DFT results

Task: estimate the HISS result for the H interstitial next to the H interstitial in monoclinic hafnium oxide [P21/c] (spin state with total moment 0 μB for defect charge +2 and 1 μB for defect charge +1) (remark: one charge is never the lowest (negative U); the pair isn't bound at some charges; from an extrapolated curve; such barriers missed their lab check, and real ones can be far lower).
Answer: classical electron-capture energy barrier from the crossing of the configuration-coordinate curves, initial charge +2 0.04 eV and Eb (Marcus), electron capture, q = +2 0.06 eV

Q: What does rev-vdW-DF2 give for the reaction Mo(CH2CHCH2)Cp(CO)2* + O* → Mo(CH2CHCH2)Cp(CO)* + CO2* on Mo(110)?
A: The stretched Mo-C bond length in the TS geometry (bond breaking) is 4.76 Å, the transition-state C–O distance for the bond being formed is 1.75 Å, the abs(ν_imag) at the TS, rigid slab is 385 cm^-1, the net Bader charge on the adsorbate in the activated complex is -3.23 e and the zero-point energy contribution to the forward activation barrier is -0.03 eV.

Task: estimate the ωB97M-V//ωB97X-D3(BJ) result for the Br⁻ + GeH2 dissociation channel of isolated GeH2Br⁻ (remark: not checked against measurements).
Answer: dissociation energy at 0 K 1.53 eV

Task: estimate the HSE06-D3(BJ)//r2SCAN+rVV10 result for the reaction [C2H3O2]H* + HfCl4 → [C2H3O2]HfCl3* + HCl at a full inhibitor layer of acetic acid (bound by AcOH + OH* → C2H3O2* + H2O; 3.9 per nm²) on amorphous Ta2O5 with 4.7 OH per nm² (1.27 nm² cell) (remark: not checked against measurements; one patch of a glass that a learned potential made; the slab has a lower form).
Answer: reaction energy before product desorption, relative to the separated reactants -0.86 eV and ΔE, separated reactants → separated products -0.58 eV

Task: estimate the r2SCAN+rVV10 result for the reaction Si-H* + GaMe3 → Si-GaMe2* + CH4 (ligand exchange on a hydrogen-ended surface) on Si(100)-(2×1) with H-Si-Si-H surface dimers (slab model with a 1.18 nm² lateral cell).
Answer: length of the newly formed Ga-Si bond in the product 2.40 Å

Task: estimate the r2SCAN+rVV10 result for H2 adsorbed on a full inhibitor layer of butanal (bound by butanal → C4H7O* + ½ H2; 3.8 per nm²) on bare Ru(0001) (1.57 nm² cell) (remark: includes a rearrangement of the surface; the adsorbed molecule has a nearly broken bond).
Answer: adsorption-induced change in cell dipole moment, positive with the positive end outward 0.00 e Å, work function change ΔΦ on adsorption 0.00 eV, shift in the adsorption energy due to zero-point vibrations 0.12 eV and harmonic adsorption entropy at 250 °C and 1 bar -122 J/(mol K)

Q: What does B3LYP-D4/C-PCM give for the fourth transition state in the aqueous cleavage of the Si-N bond of Si(NH2)2F-NHSiH3 (a cluster model of silicon nitride) by water (helped by acetic acid) (3 further explicit waters, etchant at 1 mol/L, associative path; at this point: Si-N breaks)?
A: The distance between the central Si and the leaving N is 2.486 Å and the magnitude of the imaginary wavenumber is 119 cm^-1.

Q: What does HSE06 on r2SCAN geometries give for a Ga atom (bonded to 4 O; 2.87 Å from the defect) at interstitial H (charge +1; as a hydroxyl; nearest metals Ga at 2.4 Å, Zn at 2.5 Å, Ga at 2.5 Å, Ga at 2.8 Å and In at 2.9 Å) in amorphous multicomponent oxide with In, Ga and Zn cations in a mole ratio of 2:2:1 (remark: such values missed their lab check; a learned potential made the glass; includes a lasting rearrangement of the glass)?
A: The C_Q(⁷¹Ga) is 11.2 MHz.

Task: estimate the RPBE on r2SCAN+rVV10 geometries result for an MFM capacitor at V = 0 (film: Pca21 Hf0.5Zr0.5O2 (001), both electrodes: W (110)) (8 cation planes thick, ordered alloy, bcc W strained to fit the film, abrupt single-domain model, polarization counted from cubic fluorite, with Y in place of all the outermost cations and 1/2 O removed for each outermost cation at its top interface, at the top electrode) (remark: the same calculation in r2SCAN+rVV10 missed its lab check; includes any change in the interface's bonding).
Answer: change in electron Schottky barrier height on polarization reversal (P away from minus toward the electrode) 1.46 eV

Task: estimate the r2SCAN on HSE06 geometries result for a substitutional N impurity at the O site in monoclinic gallium oxide (charge 0, spin 1/2, on the O site with 3 Ga at a mean 1.87 Å, about Cs symmetry, nucleus: Ga with 4 O at 1.83 to 1.86 Å, 3.39 Å from the atom with the most spin, mean of 2 alike) (remark: the sign means little, as η is near 1).
Answer: ⁶⁹Ga quadrupole coupling constant 14.1 MHz

Q: What does r2SCAN ΔSCF on r2SCAN+rVV10 geometries give for a C atom (bonded to 2 H and 2 C; 4.1 Å above the adsorbate-free surface's top heavy atom) of intact adsorbed Ru(EtCp)2 on Ir(111)-(2×2) with 0.25 ML of O in fcc sites (adsorption density 0.98 nm⁻²) (remark: its lab check passed, but had no case like this; partly dissociated, with a bond stretched by over 18%; the hole is probably overscreened in this small cell; a charge-transfer final state, so the main line may lie higher)?
A: The C 1s binding energy (referenced to the Fermi level, calibrated to one measured line) is 285.84 eV.

Q: What does rev-vdW-DF2 give for adsorbed SiIOH on Si-terminated tetragonal WSi2(112) (remark: this method missed its lab check)?
A: The energy of formation from H2O(g), SiH4(g), HI(g) and H2(g) is -2.39 eV.